Calculated properties

amorphous In-Ga-O with In:Ga = 1:2, O atom (bonded to 1 In and 2 Ga; 3.69 Å from the defect) at interstitial H (charge -1; as a hydroxyl; nearest metals In at 2.5 Å, In at 2.5 Å, In at 2.5 Å, Ga at 2.9 Å and Ga at 3.1 Å) / HSE06 on r²SCAN geometries (remark: such values missed their lab check; a learned potential made the glass; metals trap two of the electrons, and in HSE06 such forms are almost never as stable as charge +1; includes a lasting rearrangement of the glass; the sign means little, as η is near 1) / quadrupole coupling C_Q of ¹⁷O -3.14 MHz
amorphous In-Zn-O with In:Zn = 1:3, O atom (bonded to 1 In and 2 Zn; 3.27 Å from the defect) at an O vacancy holding one H (charge +1; as H on metal; the missing O was bonded to 4 Zn; nearest metals Zn at 1.9 Å, Zn at 2.0 Å, Zn at 2.1 Å, Zn at 2.7 Å and Zn at 3.4 Å) / HSE06 on r²SCAN geometries (remark: such values missed their lab check; a learned potential made the glass) / quadrupole coupling C_Q of ¹⁷O 3.81 MHz
amorphous InGaZnO4 (cooled at 3 K/ps), O atom (bonded to 3 In and 1 Ga; 2.87 Å from the defect) at an O vacancy (charge 0; the missing O was bonded to 1 In, 1 Ga and 1 Zn; nearest metals Zn at 1.5 Å, In at 1.6 Å, Ga at 2.6 Å, Ga at 3.3 Å and In at 3.7 Å) / LAK on r²SCAN geometries (remark: such values missed their lab check; a learned potential made the glass) / quadrupole coupling C_Q of ¹⁷O 1.50 MHz
amorphous In-Zn-O with In:Zn = 5:1, O atom (bonded to 3 In and 1 Zn at 2.02 to 2.29 Å), defect-free, melt-quenched sample 6 / HSE06 on r²SCAN geometries (remark: such values missed their lab check; a learned potential made the glass) / quadrupole coupling C_Q of ¹⁷O 3.70 MHz
amorphous Ga-Zn oxide (Ga:Zn = 1:5), O atom (bonded to 4 Zn at 1.98 to 2.01 Å), defect-free, quenched sample 6 / r2SCAN meta-GGA (remark: such values missed their lab check; a learned potential made the glass) / quadrupole coupling C_Q of ¹⁷O -1.82 MHz / field-gradient asymmetry η 0.79
amorphous 1:2:1 indium-gallium-zinc oxide, O atom (bonded to 2 In and 1 Ga; 2.84 Å from the defect) at an O vacancy (charge +2; the missing O was bonded to 1 In and 2 Ga; nearest metals Ga at 2.1 Å, Ga at 2.3 Å, In at 3.2 Å, In at 3.4 Å and Ga at 3.5 Å) / LAK on r²SCAN geometries (remark: such values missed their lab check; a learned potential made the glass; the structure isn't a minimum in HSE06; includes a lasting rearrangement of the glass) / quadrupole coupling C_Q of ¹⁷O 5.35 MHz
amorphous In-Zn-O with In:Zn = 1:2, O atom (bonded to 1 In and 3 Zn at 1.93 to 2.14 Å), defect-free, melt-quenched sample 6 / HSE06 on r²SCAN geometries (remark: such values missed their lab check; a learned potential made the glass) / quadrupole coupling C_Q of ¹⁷O 2.31 MHz
amorphous In-Ga-O with In:Ga = 2:1, O atom (bonded to 2 In and 2 Ga; 2.91 Å from the defect) at an O vacancy holding two H (charge +2; as one H on metal and a hydroxyl; the missing O was bonded to 4 In; nearest metals In at 2.1 Å, In at 2.2 Å, In at 2.5 Å, In at 2.6 Å and Ga at 3.6 Å) / r2SCAN meta-GGA (remark: such values missed their lab check; a learned potential made the glass) / quadrupole coupling C_Q of ¹⁷O 3.18 MHz / field-gradient asymmetry η 0.58
amorphous In-Ga-O with In:Ga = 1:1, O atom (bonded to 4 In; 3.91 Å from the defect) at interstitial H (charge -1; as H on metal; nearest metals In at 1.7 Å, Ga at 2.7 Å, In at 2.8 Å, Ga at 2.8 Å and Ga at 3.4 Å) / HSE06 on r²SCAN geometries (remark: such values missed their lab check; a learned potential made the glass; usually not the lowest form at this charge) / quadrupole coupling C_Q of ¹⁷O -2.80 MHz
amorphous In-Ga-O with In:Ga = 3:1, O atom (bonded to 4 In; 3.19 Å from the defect) at an O vacancy holding one H (charge +1; as H on metal; the missing O was bonded to 3 In; nearest metals In at 2.2 Å, In at 2.5 Å, In at 2.6 Å, In at 2.8 Å and Ga at 3.0 Å) / LAK on r²SCAN geometries (remark: such values missed their lab check; a learned potential made the glass) / quadrupole coupling C_Q of ¹⁷O 2.68 MHz
amorphous 1:3:2 indium-gallium-zinc oxide, O atom (bonded to 1 Ga and 2 Zn; to 1 Ga and 3 Zn without the defect; 2.96 Å from the defect) at an O vacancy holding one H (charge +1; as H on metal; the missing O was bonded to 1 Ga and 3 Zn; nearest metals Zn at 1.9 Å, Zn at 1.9 Å, Ga at 2.4 Å, Zn at 3.0 Å and Ga at 3.4 Å) / LAK on r²SCAN geometries (remark: such values missed their lab check; a learned potential made the glass) / quadrupole coupling C_Q of ¹⁷O 4.09 MHz
amorphous Ga-Zn-O with Ga:Zn = 1:1, O atom (bonded to 1 Ga and 2 Zn; 3.32 Å from the defect) at an O vacancy holding one H (charge -1; as H on metal; the missing O was bonded to 1 Ga and 3 Zn; nearest metals Ga at 1.8 Å, Zn at 2.6 Å, Zn at 2.6 Å, Zn at 2.7 Å and Ga at 2.8 Å) / HSE06 on r²SCAN geometries (remark: such values missed their lab check; a learned potential made the glass; metals trap two of the electrons; includes a lasting rearrangement of the glass) / quadrupole coupling C_Q of ¹⁷O 5.06 MHz
amorphous 1:4:1 indium-gallium-zinc oxide, O atom (bonded to 1 In, 2 Ga and 1 Zn; 3.21 Å from the defect) at interstitial H (charge -1; as a hydroxyl; nearest metals Zn at 2.4 Å, Ga at 2.5 Å, In at 2.6 Å, Zn at 2.7 Å and Zn at 2.7 Å) / LAK on r²SCAN geometries (remark: such values missed their lab check; a learned potential made the glass; it may ionize in a larger cell; metals trap two of the electrons, and in HSE06 such forms are almost never as stable as charge +1) / quadrupole coupling C_Q of ¹⁷O 3.74 MHz
amorphous 2:1:3 indium-gallium-zinc oxide, O atom (bonded to 2 In and 2 Zn; 3.43 Å from the defect) at an O vacancy holding one H (charge +1; as H on metal; the missing O was bonded to 3 In; nearest metals In at 2.1 Å, In at 2.2 Å, In at 2.6 Å, Ga at 2.7 Å and Ga at 3.2 Å) / LAK on r²SCAN geometries (remark: such values missed their lab check; a learned potential made the glass) / quadrupole coupling C_Q of ¹⁷O 1.69 MHz
amorphous 2:3:1 indium-gallium-zinc oxide, O atom (bonded to 3 Ga; 3.60 Å from the defect) at interstitial H (charge +1; as a hydroxyl; nearest metals Ga at 2.5 Å, Ga at 2.6 Å, Ga at 2.6 Å, Zn at 2.7 Å and In at 2.8 Å) / r2SCAN meta-GGA (remark: such values missed their lab check; a learned potential made the glass) / quadrupole coupling C_Q of ¹⁷O 4.40 MHz / field-gradient asymmetry η 0.77
amorphous 3:2:1 indium-gallium-zinc oxide, O atom (bonded to 1 In and 2 Ga; 2.93 Å from the defect) at interstitial H (charge +1; as a hydroxyl; nearest metals Ga at 2.5 Å, In at 2.6 Å, In at 2.8 Å, In at 3.1 Å and In at 3.3 Å) / HSE06 on r²SCAN geometries (remark: such values missed their lab check; a learned potential made the glass) / quadrupole coupling C_Q of ¹⁷O 3.85 MHz
amorphous Ga₂O₃, O atom (bonded to 3 Ga at 1.82 to 2.00 Å), defect-free, melt-quenched sample 6 / HSE06 on r²SCAN geometries (remark: such values missed their lab check; a learned potential made the glass) / quadrupole coupling C_Q of ¹⁷O 5.86 MHz
amorphous 2:1:2 indium-gallium-zinc oxide, O atom (bonded to 1 In and 3 Zn; 3.34 Å from the defect) at an O vacancy holding two H (charge +2; as one H on metal and a hydroxyl; the missing O was bonded to 3 In and 1 Zn; nearest metals Zn at 1.9 Å, In at 2.1 Å, In at 2.2 Å, Ga at 3.7 Å and In at 3.8 Å) / r2SCAN meta-GGA (remark: such values missed their lab check; a learned potential made the glass) / quadrupole coupling C_Q of ¹⁷O 2.76 MHz / field-gradient asymmetry η 0.80
amorphous In-Ga-O with In:Ga = 1:5, O atom (bonded to 3 Ga at 1.84 to 1.89 Å) (the 2nd highest in coupling of 3 such), defect-free, melt-quenched sample 6 / HSE06 on r²SCAN geometries (remark: such values missed their lab check; a learned potential made the glass) / quadrupole coupling C_Q of ¹⁷O 5.50 MHz
amorphous 2:1:1 indium-gallium-zinc oxide, O atom (bonded to 2 In and 1 Ga; to 3 In and 1 Ga without the defect; 3.26 Å from the defect) at an O vacancy holding one H (charge -1; as H on metal; the missing O was bonded to 1 In, 2 Ga and 1 Zn; nearest metals Ga at 1.6 Å, Ga at 1.6 Å, Zn at 2.1 Å, In at 2.1 Å and In at 3.7 Å) / LAK on r²SCAN geometries (remark: such values missed their lab check; a learned potential made the glass; it may ionize in a larger cell; metals trap two of the electrons, and in HSE06 such forms are almost never as stable as charge +1) / quadrupole coupling C_Q of ¹⁷O 3.66 MHz
amorphous 1:1:4 indium-gallium-zinc oxide, O atom (bonded to 4 Zn; 2.85 Å from the defect) at an O vacancy (charge 0; the missing O was bonded to 3 Zn; nearest metals Zn at 1.6 Å, Zn at 1.7 Å, Zn at 2.1 Å, Zn at 3.0 Å and Zn at 3.0 Å) / LAK on r²SCAN geometries (remark: such values missed their lab check; a learned potential made the glass) / quadrupole coupling C_Q of ¹⁷O 1.99 MHz
amorphous 1:3:6 indium-gallium-zinc oxide, O atom (bonded to 1 Ga and 3 Zn at 1.87 to 2.03 Å), defect-free, melt-quenched sample 8 / r2SCAN meta-GGA (remark: such values missed their lab check; a learned potential made the glass) / quadrupole coupling C_Q of ¹⁷O -2.10 MHz / field-gradient asymmetry η 0.47
amorphous 3:1:2 indium-gallium-zinc oxide, O atom (bonded to 1 Ga and 3 Zn; 3.12 Å from the defect) at an O vacancy with one H 2.8 Å away (charge -1; as H on metal; the missing O was bonded to 1 In, 1 Ga and 2 Zn; the metals nearest to the vacant site are Ga at 1.5 Å, In at 1.8 Å, Zn at 2.7 Å, Zn at 2.9 Å and Zn at 3.0 Å) / LAK on r²SCAN geometries (remark: such values missed their lab check; a learned potential made the glass; it may ionize in a larger cell; metals trap two of the electrons, and in HSE06 such forms are almost never as stable as charge +1) / quadrupole coupling C_Q of ¹⁷O -2.93 MHz
amorphous Ga-Zn-O with Ga:Zn = 2:1, O atom (neighbours Ga at 1.92 Å (which has 4 O), Ga at 1.98 Å (3 O), Ga at 2.03 Å (5 O), Zn at 2.18 Å (4 O); 2.8 Å from the defect) at interstitial H (charge -1; as H on metal; nearest metals Ga at 1.5 Å, Ga at 3.3 Å, Zn at 3.3 Å, Ga at 3.3 Å and Ga at 3.4 Å) / HSE06 on r²SCAN geometries (remark: such values missed their lab check; a learned potential made the glass; usually not the lowest form at this charge; includes a lasting rearrangement of the glass; the sign means little, as η is near 1) / quadrupole coupling C_Q of ¹⁷O 2.45 MHz / field-gradient asymmetry η 0.92